## MgHo2GeO6 in Pca2_1
DFT-HSE06 results
remark: 4f levels left out
calculated bandgap energy: 4.78 eV